HSE06 run on O_i defect in an MIM stack, Pt(111)/a-HfO2/Pt(111), within the electrode, d = 2.9 Å from interface 1, 9.9×10¹³ cm^-2 (remark: one site in one model; run without spin) finished: Bader charge of the O atom = -0.82 e
detailed balance with unit sticking on optB88-vdW//rev-vdW-DF2 run on AlH2I adsorbed on Al/Ni-terminated NiAl(110) (remark: the same calculation in rev-vdW-DF2 missed its lab check on binding energies) finished: log10 of the desorption rate constant in s⁻¹ (200 °C) = -3.2, log10 of the desorption rate constant in s⁻¹ (300 °C) = 0.4, log10 of the desorption rate constant in s⁻¹ (400 °C) = 2.8
LC-ωPBE-D3(BJ)/SMD//B3LYP-D4 with no outer waters and a literature proton hydration energy run on aqueous half-reaction [Cr(OH)2(H2O)4]⁺ + e⁻ ⇌ [Cr(OH)2(H2O)3] + H2O (remark: the same calculation in ωB97M-V/SMD missed its lab check; the method's mean absolute error on like measurements is 0.44 V) finished: standard reduction potential vs SHE = -0.71 V
PBEsol run on Al (aluminum) in Fm-3m, No. 225, H atoms dispersed at random in the lattice interstices, concentration of 12.0 per 100 host sites finished: shortest distance from H to the nearest H = 1.93 Å, shortest distance from H to the nearest Al = 1.81 Å, shortest distance from Al to the nearest Al = 2.68 Å
PBEsol + Boltzmann transport with a constant mean free path run on FeSi-type GaPd, at the r2SCAN equilibrium geometry (remark: not checked against measurements) finished: transverse orbital magnetoresistance Δρ/ρ (averaged over three axes, with field times mean free path at 100 T nm) = 1.7 %, transverse orbital magnetoresistance Δρ/ρ (averaged over three axes, with field times mean free path at 1000 T nm) = 64 %, longitudinal orbital magnetoresistance Δρ/ρ (averaged over three axes, with field times mean free path at 100 T nm) = 0.65 %, longitudinal orbital magnetoresistance Δρ/ρ (averaged over three axes, with field times mean free path at 1000 T nm) = 15 %
r2SCAN+rVV10 run on parallel bilayer of ZrSe2 on GaSe with its upper layer shifted 1/6 of the cell's long diagonal from AbbA AbC stacking, sites lettered from the bottom, anions in capitals, strained to a common lattice, AbbA BcA is at 1/3 (remark: not checked against measurements) finished: energy relative to AbbA BcA stacking = 47.47 meV per unit cell, interlayer spacing between the facing atomic planes = 3.535 Å, electrostatic potential step (vacuum above minus below) = -130.1 mV
HSE06 run on Pb2ZrTiO6 in R3m, Hf on Pb's site, on the 3a site with 9 O neighbours at a mean 2.77 Å (remark: a lower state may be missing) finished: zero phonon line (hole capture at charge +1) = 3.05 eV, relaxation energy (hole capture at charge +1) = 0.98 eV, mean phonon energy (hole capture at charge +1) = 75 meV, lower bound on the Huang Rhys factor (hole capture at charge +1) = 13.2, classical barrier to nonradiative capture (hole capture at charge +1) = 1.08 eV, emission peak if radiative (hole capture at charge +1) = 2.06 eV
HISS run on an O vacancy holding two H in amorphous In-Ga-Zn oxide (In:Ga:Zn = 10:1:1), mean over sites (remark: a learned potential made the glass; not checked against measurements; in r2SCAN it would probably ionise first at some sites) finished: lowest single-hop barrier (charge 0, H moves among the metals) = 1.01 eV
r2SCAN ΔSCF on r2SCAN+rVV10 geometries run on uncovered (110) face of tungsten, C atom (bonded to H and 2 C, and to W of the surface) of intact adsorbed Ru(EtCp)2, 0.88 nm⁻² coverage (remark: its lab check passed, but had no case like this; partly dissociated, with a bond stretched by over 18%) finished: core-level C 1s binding energy (from the Fermi level, calibrated to one measured line) = 283.82 eV
ωB97M-V/SMD//B3LYP-D4 run on intermediate in the aqueous oxidation of the Si-Si bond of SiH(SiH3)2-SiH3 (a cluster model of silicon) by H2O2 with NH3, 3 further explicit waters, etchant at 1 mol/L, its parts already together, multistep oxidation; at this point: with the bond whole finished: Si-Si Wiberg bond order (bond to the leaving group) = 0.92, intrinsic atomic orbital charge on the central Si = -0.04 e, intrinsic atomic orbital charge on the leaving Si = 0.53 e
r2SCAN run on amorphous InGaZnO_x (In/Ga/Zn molar ratio 5/1/6), O atom (bonded to 2 In and 1 Zn; to 2 In and 2 Zn without the defect; 3.82 Å from the defect) at interstitial H (charge +1; as a hydroxyl; nearest metals In at 2.5 Å, In at 2.7 Å, In at 2.7 Å, Zn at 2.8 Å and Zn at 3.0 Å) (remark: such values missed their lab check; a learned potential made the glass) finished: quadrupole coupling C_Q of ¹⁷O = 2.70 MHz, field-gradient asymmetry η = 0.45
ωB97M-V/SMD//B3LYP-D4 run on aqueous cleavage of the Ti-N bond of Ti(OOH)(OH)2-NHTi(OH)3 (a cluster model of titanium nitride in peroxide) by HF, pathway with the entering group first bound to the metal, at 1 M etchant with 3 more explicit waters (remark: this method missed its lab check; the change with temperature is unreliable; the metal has fewer neighbors than in many solids, so may react far more easily than its film; the metal may hold too few waters; ωB97M-V's barriers on metals are below measured ones; forms with a further bridge, which can be much lower, were left out) finished: Gibbs energy barrier at 80 °C (largest rise from the reactants or any minimum reached first) = 33.1 kJ/mol, log10 of the Eyring rate per bond in s⁻¹ (80 °C, 1 mol/L of etchant) = 8.0
harmonic transition-state theory on optB88-vdW//rev-vdW-DF2 run on the reaction C2H4* → CH2CH* + H* on Al-terminated γ-TiAl(110) (remark: the same calculation in rev-vdW-DF2 missed its lab check on barriers) finished: log10 of the forward rate constant in s⁻¹ (200 °C) = 10.3, log10 of the forward rate constant in s⁻¹ (300 °C) = 10.8, log10 of the forward rate constant in s⁻¹ (400 °C) = 11.1, log10 of the backward rate constant in s⁻¹ (300 °C, per site at unit coverages) = 3.3, log10 of the reaction probability per collision from the gas (300 °C) = -4.3
DD-RSH-CAM run on HfO2 (hafnium oxide) in Pca21, No. 29, interstitial cobalt atom (Co_i) (remark: a lower state may be missing; this method missed its lab check on levels) finished: emission width at 300 K (hole capture at charge +1) = 0.71 eV
RPBE-D3//r2SCAN+rVV10 run on GaCl/hydroxylated α-Al2O3(0001), bridging OH density 15.3 nm⁻², adsorbed as the whole molecule, 0.73 per square nanometre (remark: not checked against measurements; partly dissociated, with a bond stretched by over 18%) finished: adsorption energy (negative if bound) = -0.97 eV
r2SCAN+rVV10 run on atomic N on Ru(0001)-(1×1)-H (H in fcc hollows), adsorbate density 0.99 nm^-2 (remark: at best metastable, as a reacted form is lower in r2SCAN+rVV10; a bond of the surface opens) finished: net Bader charge on the adsorbate = -0.79 e, work function change on adsorption = 0.13 eV, magnitude of the adsorbate's Hirshfeld spin moment = 0.00 μB
r2SCAN-D4//ωB97X-D3(BJ) run on gaseous AlHMeCl, name: chlorohydrido(methyl)aluminium (remark: this method's mean absolute error is over its lab check's limit) finished: vertical ionization energy = 10.14 eV
LAK on r2SCAN geometries run on amorphous InGaZnO_x (In/Ga/Zn molar ratio 2/1/3), O atom (neighbours Ga at 1.86 Å (which has 3 O), Ga at 1.88 Å (4 O), In at 2.13 Å (5 O), In at 2.49 Å (5 O); 3.24 Å from the defect) at an O vacancy holding one H (charge 0; as H on metal; the missing O was bonded to 1 In and 3 Zn; nearest metals Zn at 1.9 Å, Zn at 2.2 Å, In at 2.2 Å, Zn at 2.4 Å and Zn at 3.2 Å) (remark: not checked against measurements; a learned potential made the glass; it may ionize in a larger cell; this form is never the stable one in HSE06) finished: isotropic ¹⁷O hyperfine coupling = -78.6 MHz, principal ¹⁷O hyperfine value (smallest in size) = -69.8 MHz, principal ¹⁷O hyperfine value (middle in size) = -70.0 MHz, principal ¹⁷O hyperfine value (largest in size) = -96.1 MHz
r2SCAN+rVV10 run on AlN(10-10), with one NH2 on each top Al and one H on each top N, band of the antisymmetric Mo-O stretch of O bonded to Mo (mixed with the twist of NH2 bonded to Al and Mo; one mode per cell) at the reacting site after the step N-H* + MoO2Cl2 → N-MoO2Cl* + HCl, 0.9 nm² cell (remark: not checked against measurements; the product may have lower forms) finished: infrared intensity (per cell, field normal to the surface) = 6.4 km/mol
HSE06 on r2SCAN geometries run on amorphous InGaZnO4 of low density (5.53 g/cm³), Ga atom (bonded to 4 O at 1.82 to 1.86 Å), defect-free, quenched sample 6 (remark: such values missed their lab check; a learned potential made the glass) finished: quadrupole coupling C_Q of ⁷¹Ga = 11.6 MHz
ωB97M-V//ωB97X-D3(BJ) run on appearance of H⁺ from gaseous GeHBr3 under electron impact (co-products: GeBr3 + 2 e⁻) (remark: not checked against measurements) finished: thermochemical threshold energy at 0 K = 16.58 eV
r2SCAN + T-matrix and Boltzmann transport run on zinc-blende GeSi in F-43m, Br on Ge's site, ordered model, charge +1, no free-carrier scattering (remark: this method missed its lab check on dopants that give free carriers; rough, as its electronic state depends on the k-points; the real, disordered material conducts heat much less well; rough, as an atom is too loosely held to be harmonic) finished: lattice thermal conductivity at 300 K (1e17 defects/cm³) = 125 W/(m K), lattice thermal conductivity at 300 K (1e18 defects/cm³) = 113 W/(m K), lattice thermal conductivity at 300 K (1e19 defects/cm³) = 77.5 W/(m K), lattice thermal conductivity at 300 K (1e20 defects/cm³) = 33.6 W/(m K), lattice thermal conductivity at 300 K (1e21 defects/cm³) = 11.5 W/(m K)
ωB97M-V/SMD//B3LYP-D4 run on Ge–Si bond-breaking reaction of the SiGe model cluster GeH2(SiH3)-SiH3 with HO2⁻ (O–O bond retained) in water, adduct-free direct pathway, 1 M etchant, 3 added explicit waters (remark: this method missed its lab check; rough, as its top isn't a saddle; ωB97M-V's barriers for Ge and SiGe are far above those from measured etch rates) finished: Gibbs energy barrier at 25 °C (largest rise from the reactants or any minimum reached first) = 118.7 kJ/mol, log10 of the Eyring rate per bond in s⁻¹ (25 °C, 1 mol/L of etchant) = -8.0, log10 of the second-order Eyring rate constant per bond in L mol⁻¹ s⁻¹ (25 °C, dilute limit) = -8.0
ωB97M-V/SMD//B3LYP-D4 with no outer waters run on [Mn(NH3)(OH)(H2O)4]⁺(aq), octahedral coordination, spin sextet finished: HOMO energy = -8.497 eV, LUMO energy (may be a diffuse state) = 0.451 eV, continuum solvation energy = -350.1 kJ/mol, dipole moment (about the center of mass) = 9.05 D